Calculated properties

[PBEsol ΔSCF on r2SCAN+rVV10 geometries] pristine α-Al2O3(0001), N atom (bonded to 2 C and Ta, and to Al of the surface; N-C 1.49 Å, N-Ta 2.22 Å, N-surface Al 1.99 Å) of intact adsorbed Ta(NMe2)5, θ = 0.73 nm⁻² (remark: not checked against measurements; partly dissociated, with a bond stretched by over 18%; at best metastable, as a reacted form is lower): core-level N 1s binding-energy shift (relative to N bonded to 2 C and Ta in gaseous Ta(NMe2)5, a mean over 5 such atoms) = 1.36 eV
[r2SCAN ΔSCF on r2SCAN+rVV10 geometries] monoclinic HfO2 with a fluorinated (001) face carrying bridging fluorine at an areal density of 7.6 nm⁻², N atom (bonded to 2 C and Si, and to Hf of the surface) of intact adsorbed SiMe3(NMe2), θ = 0.95 nm⁻² (remark: not checked against measurements; one of several forms of this termination; the surface is metastable, as it has a lower form): core-level N 1s binding-energy shift (relative to N bonded to 2 C and Si in gaseous SiMe3(NMe2)) = 0.90 eV, initial-state part of the N 1s shift (relative to N bonded to 2 C and Si in gaseous SiMe3(NMe2)) = 2.31 eV, final-state (screening) part of the N 1s shift (relative to N bonded to 2 C and Si in gaseous SiMe3(NMe2)) = -1.41 eV
[PBEsol ΔSCF on r2SCAN+rVV10 geometries] bare InP(110), N atom (in C2H6N; bonded to 2 C, and to P of the surface) of reacted Sn(NMe2)4 (split into C6H18N3Sn (on In) and C2H6N (on P)), coverage 0.68 per nm² (remark: not checked against measurements; other products may be lower): core-level N 1s binding-energy shift (relative to N bonded to 2 C and Sn in gaseous Sn(NMe2)4) = 0.31 eV
[PBEsol ΔSCF on HSE06 geometries] Si3N4/GaN stack with interfaces on the polar GaN faces, N atom (bonded to 3 Ga at 1.84 to 1.85 Å; 0.0 Å from the defect's centre; 0.9 Å into the GaN from the interface at the N face (000-1) of GaN) at an N dangling bond (backed by three Ga) (charge -1; 0.9 Å into the GaN from the interface at the N face (000-1) of GaN) in a stack (remark: atoms' shifts narrowly missed their lab check; one small model of the interface): core-level N 1s binding-energy shift (relative to the mean line inside the GaN without the defect) = -1.50 eV, initial-state part of the N 1s shift (relative to the mean line inside the GaN without the defect) = -1.59 eV, final-state (screening) part of the N 1s shift (relative to the mean line inside the GaN without the defect) = 0.09 eV
[PBEsol ΔSCF on r2SCAN geometries] wurtzite GaN (P63mc, hexagonal), complex formed by In replacing Ga and Li replacing Ga, charge -2, atom: N with 2 Ga at 1.87 Å, 1 Li at 2.00 Å and 1 In at 2.06 Å, 2.0 Å from the defect (remark: such values missed their lab check): core-level N 1s binding-energy shift (relative to the perfect crystal) = -1.85 eV
[PBEsol ΔSCF on r2SCAN+rVV10 geometries] pristine (110) facet of rutile-type TiO2, N atom (in NH2; bonded to 2 H, and to Ti of the surface; accepting an H bond from O) of the adsorbed product of the step NH3 → NH2* + H* (NH3 dissociates at a bond to H), θ = 0.87 nm⁻² (remark: not checked against measurements; the product may have lower forms): core-level N 1s binding-energy shift (relative to N bonded to 3 H in gaseous NH3) = -1.98 eV
[r2SCAN ΔSCF] h-BN (P63/mmc, hexagonal), complex formed by a N-on-B antisite defect and an interstitial H atom, at the measured lattice, charge +1, atom: N with 1 H at 1.05 Å and 3 N at 1.47 Å, part of the defect (remark: such values missed their lab check): core-level N 1s binding-energy shift (relative to the perfect crystal) = 7.57 eV, initial-state part of the N 1s shift (relative to the perfect crystal) = 7.94 eV, final-state (screening) part of the N 1s shift (relative to the perfect crystal) = -0.37 eV